cubic silicon (Si) (Fd-3m), substitutional Ta on the Si site at a perfect 60° dislocation, Burgers vector 1/2⟨110⟩, line along ⟨110⟩, glide plane (111), core structure: glide set, with a 5/7 ring and its core atoms paired along the line, one defect per 15.4 Å of line; r2SCAN (remark: this method missed its lab check); segregation energy to the dislocation for charge state +1, sign chosen so that positive means attraction: 2.00 eV; segregation energy to the dislocation for charge state 0, sign chosen so that positive means attraction: 1.75 eV
solid Os(C10H22N2)O2 (C10H22N2 has SMILES CC(C)(C)[N-]CC[N-]C(C)(C)C), molecular crystal, space group Pbcn, 4 formula units per primitive cell; rev-vdW-DF2 (remark: this method missed its lab check on differences between like compounds); zero-point energy change on sublimation: -2.7 kJ/mol
diamond-cubic germanium (Fd-3m), bismuth–sulfur complex (BiGe–SGe), at the measured lattice, charge 0, spin 1/2, about Cs symmetry, nucleus: Ge with 4 Ge at 2.45 Å, 4.0 Å from the atom with the most spin, mean of 2 alike; DD-PBE0 on HSE06 geometries (remark: this charge is never the stable one; sensitive to the k-mesh; the isotropic part lacks core polarization); isotropic hyperfine coupling A_iso of the ⁷³Ge nucleus: -24.3 MHz; ⁷³Ge dipolar hyperfine constant T (A∥ = a_iso + 2T): -1.63 MHz
Mo(110)/w-ZnO(0001)/Mo(110) capacitor in short circuit, single domain, 8 cation planes thick, bcc Mo strained to the film's lattice; RPBE on r2SCAN+rVV10 geometries (remark: not checked against measurements; an interface reacted; carriers spilled into the film in r2SCAN+rVV10, so barriers and fields reflect a pinned band edge, not the interface); out-of-plane electric field E_film (negative if opposed to the polarization P): 0.3 MV/cm
aqueous cleavage of the Si-O bond of SiF3-OAl(OH)3⁻ (a cluster model of a silicate of Al) by HF with H3O⁺, extra explicit H2O: 3, etchant: 1 mol/L, preassociated, mechanism: associative; r2SCAN-D4/SMD//B3LYP-D4 (remark: this method missed its lab check; the metal has fewer neighbors than in many solids, so may react far more easily than its film; the metal may hold too few waters; forms with a further bridge, which can be much lower, were left out); ΔG‡(25 °C, largest rise from reactants or any earlier minimum): 41.3 kJ/mol; log10 of the per-bond transition state theory rate in s⁻¹ at 25 °C with 1 M preformed etchant complex: 5.6
HfSiO4 (I41/amd), He migration by the interstitial mechanism, path: the lowest for long-range travel along one line, charge 0; r2SCAN (remark: not checked against measurements); energy barrier to migration with the cell volume changed hydrostatically by -1.5%: 0.062 eV; energy barrier to migration with the cell volume changed hydrostatically by +1.5%: 0.052 eV; diffusion barrier at -2% equibiaxial strain in the (001) plane: 0.081 eV; diffusion barrier at +2% equibiaxial strain in the (001) plane: 0.039 eV; E_m under [100] uniaxial stress at -1% strain (most favourable orientation): 0.088 eV; E_m under [100] uniaxial stress at +1% strain (most favourable orientation): 0.076 eV
oxidation of the Cd–Se bond in the CdSe cluster model Cd(OH)(H2O)2-SeH by H2O2 in aqueous solution, 3 extra explicit H2O, [etchant] = 1 M, multistep oxidation pathway; PBE0-D3(BJ)/SMD//B3LYP-D4 (remark: this method missed its lab check; the metal has fewer neighbors than in many solids, so may react far more easily than its film; the metal may hold too few waters; ωB97M-V's barriers on metals are below measured ones); ΔG‡(25 °C, largest rise from reactants or any earlier minimum): 102.9 kJ/mol; lg(k/s⁻¹) per bond from Eyring theory at 25 °C and c(etchant) = 1 mol/L: -5.2
selenium-doped 2H-MoTe2 (P63/mmc) at a doping concentration of 1.6×10²¹ cm⁻³ (6.25% of Te sites), bulk layered compound, periodic impurities in the neutral charge state, lattice vectors from r2SCAN+rVV10 before doping, SOC off; LAK on r2SCAN+rVV10 geometries (remark: not checked against measurements); dopant-induced shift of the lowest CBM sublevel: 0.008 eV; lowest-sublevel spectral weight of the split conduction band minimum (CBM): 88 %; shift of the second-lowest split CBM level upon doping: 0.134 eV; spectral weight of the second-lowest sublevel of the split CBM: 10 %
amorphous In-Ga-Zn-O (In:Ga:Zn = 1:3:6), Ga atom (bonded to 5 O; to 4 O without the defect; 3.81 Å from the defect) at an O vacancy with one H 2.9 Å away (charge -1; as H on metal; the missing O was bonded to 1 Ga and 3 Zn; the metals nearest to the vacant site are Zn at 1.7 Å, Ga at 1.7 Å, Zn at 1.7 Å, Zn at 2.6 Å and Zn at 2.9 Å); r2SCAN (remark: such values missed their lab check; a learned potential made the glass; metals trap two of the electrons, and in HSE06 such forms are almost never as stable as charge +1); ⁷¹Ga NMR quadrupolar coupling parameter C_Q: 15.6 MHz; asymmetry η_Q of the quadrupole coupling tensor: 0.41
A-type lanthanum oxide, gold replacing lanthanum (AuLa); HSE06 (remark: spin-orbit coupling matters here, and is left out; less sure for a partly filled d or f shell; r2SCAN misplaces the host's 4f levels; a charge may not be stable; the carriers may be the host's own; the host's gap may be too narrow); (3+/4+) level relative to the valence band maximum: 0.14 eV; (3+/4+) level's depth below the conduction band minimum: 5.09 eV
uncovered (-111) face of HfO2 in the monoclinic phase, one impact of a neutral 25 eV Kr atom, target at 0 K, bombarded at normal incidence, line of incidence 0.80 Å from O (1.2 Å below the surface) and 1.59 Å from Hf (1.2 Å below), depth zero at the highest host atom, negative on the vacuum side; r2SCAN molecular dynamics (remark: one trajectory, not a mean); projectile–nearest-atom separation at 1.3 fs: 3.82 Å; projectile–nearest-atom separation at 9.8 fs: 3.33 Å; projectile–nearest-atom separation at 18.4 fs: 2.89 Å; projectile–nearest-atom separation at 27 fs: 2.44 Å; projectile–nearest-atom separation at 35.7 fs: 2.01 Å; projectile–nearest-atom separation at 47.2 fs: 1.96 Å
antiparallel bilayer of MoGe2N4 midway between AbBcBbA BaAcAaB and AbBcBbA CbBaBbC stacking, stacking order: bottom → top, anions: uppercase; rev-vdW-DF2 (remark: not checked against measurements); energy above the AbBcBbA BaAcAaB stacking: 33.90 meV per unit cell; vertical separation between the closest atomic planes of neighboring layers: 2.998 Å
orthorhombic Hf0.5Zr0.5O2 (space group Pbca, antipolar), film constrained in plane to the (011) net of the polar phase, biaxially strained by -3%, own lowest-energy orientation, alloy modeled by one Hf16Zr16O64 SQS; LDA (remark: not checked against measurements); min(a_pc, b_pc, c_pc): 4.985 Å; intermediate axis length of the pseudocubic unit cell: 5.006 Å; pseudocubic long-axis length: 5.042 Å
zinc-blende aluminum arsenide, beryllium–hydrogen complex (Be_Al–H_i), charge 0, C3v symmetry, local vibrational mode: the 2nd highest of 5, 2-fold degenerate; r2SCAN; mode kinetic energy fraction on the defect Be: 0.87; mode kinetic energy fraction on the defect H: 0.04
anion-doped polar o-Hf0.5Zr0.5O2 with 3.12% of the anion sites occupied by N and 1.56% of the O sites vacant as charge compensation, (111)-oriented film, ε = 0% (biaxial), one Hf16Zr16O61N2 special quasirandom structure, monodomain, x1 along the long cell axis, x3 along P referenced to fluorite; r2SCAN (remark: not checked against measurements); stress-form piezoelectric constant (e33): -1.04 C m⁻²; stress-form piezoelectric constant (e31): -1.62 C m⁻²; stress-form piezoelectric constant (e32): -1.46 C m⁻²; stress-form piezoelectric constant (e15): -0.24 C m⁻²; stress-form piezoelectric constant (e24): 0.64 C m⁻²
amorphous Ga-Zn oxide (Ga:Zn = 2:1), Ga atom (bonded to 4 O; 2.67 Å from the defect) at interstitial H (charge -1; as a hydroxyl; nearest metals Zn at 2.2 Å, Zn at 2.5 Å, Ga at 2.5 Å, Ga at 2.7 Å and Ga at 2.7 Å); HSE06 on r2SCAN geometries (remark: such values missed their lab check; a learned potential made the glass; the structure isn't a minimum in HSE06; metals trap two of the electrons; includes a lasting rearrangement of the glass); ⁷¹Ga NMR quadrupolar coupling parameter C_Q: 20.7 MHz
β-Si3N4(0001) functionalized with NH2 at 6.0/nm² and NH at 6.0/nm², band of the N-H stretch of NH bonded to Hf and Si (one mode per cell) at the reacting site after the step N-H* + N-Hf(NH2)3* → (N)2Hf(NH2)2* + NH3 (earlier: HfCl4 binds at N-H and loses Cl as HCl, then NH3 replaces the grafted group's Cl with NH2, releasing HCl (three times)), A_cell = 1.5 nm²; PBEsol (remark: not checked against measurements; the product may have lower forms); IR intensity per cell with the field normal to the surface: 0.4 km/mol
amorphous In-Ga-Zn-O (In:Ga:Zn = 2:1:3), O atom (bonded to 2 Ga and 1 Zn; 3.63 Å from the defect) at an O vacancy (charge +2; the missing O was bonded to 1 Ga and 3 Zn; nearest metals Zn at 2.2 Å, Ga at 2.2 Å, Zn at 2.2 Å, Zn at 2.6 Å and Ga at 3.2 Å); HSE06 on r2SCAN geometries (remark: such values missed their lab check; a learned potential made the glass; includes a lasting rearrangement of the glass); ¹⁷O QCC (C_Q): 5.00 MHz
WC (P-6m2), Cr migration by the vacancy mechanism, on W's site, paired with a vacancy of W; optB86b-vdW on r2SCAN geometries; local magnetic moment on Cr in the transition state: 0.34 μB
a single Au adatom on Ir(110); PBEsol (remark: the same calculation in r2SCAN+rVV10 missed its lab check on metal adatoms); adsorption energy referenced to the isolated gas-phase atom (negative if bound): -4.173 eV
gaseous VCl3(NEt2), name: trichloro(diethylamido)vanadium; PBE0-D3(BJ)//ωB97X-D3(BJ) (remark: not checked against measurements); IP_vert: 8.40 eV; EA_vert: 2.27 eV; adiabatic electron affinity (EA_a): 2.80 eV; vertical detachment energy of the anion: 3.16 eV
Zr2Al2O7 glass, one N2 molecule, lowest-energy site in one cell, centered 1.81 Å from the nearest atom of the pristine glass, shortest contact N–O 2.40 Å; rev-vdW-DF2 on r2SCAN+rVV10 geometries (remark: not checked against measurements; a learned potential made the glass; bonds of the glass change; for the intact gas, which may also react with the glass); E_sol (vs. free gas, < 0 if bound): 1.07 eV
wurtzite aluminum nitride (P63mc), germanium–vacancy complex (GeAl–VN), μ_tot(q = -1) = 1 μB, μ_tot(q = -2) = 0 μB, q = -2 in a metastable atomic configuration; HSE06 (remark: one charge is never the lowest (negative U)); (2−/1−) level relative to the valence band maximum: 5.18 eV; (2−/1−) level's depth below the conduction band minimum: 0.42 eV
elimination of one (CH3)3CN ligand from surface-bound Mo((CH3)3CN)2(N(CH3)2)2, leaving Mo((CH3)3CN)(N(CH3)2)2* and (CH3)3CN* on Mo(321) with a 16.2 B/nm² precoverage, lateral cell area: 1.67 nm²; rev-vdW-DF2 (remark: this method missed its lab check on clean surfaces' barriers; the barrier may be far too high, as the path may not begin at the reactant's lowest pose; the surface itself rearranges; only an estimate, as no saddle converged; the clean surface's value is doubtful); transition-state energy relative to that on the clean surface, both referenced to the gas phase: 1.00 eV